## Li<sub>2</sub>NiO<sub>2</sub>, film with its surfaces parallel to the (0001) planes, ~10 Å thick
PBEsol results
lattice constant a: 3.102 Å
mean distance to the nearest neighbour: 1.933 Å
height between the outermost atoms: 8.395 Å

## Hg3STe2 (I-4m2), N substituting for S, 1 in 5
PBEsol results
lattice constant a: 4.391 Å
lattice constant c: 18.99 Å
mean distance from the doped site to its 4 nearest neighbours: 2.197 Å
change in volume per atom: -3.026 %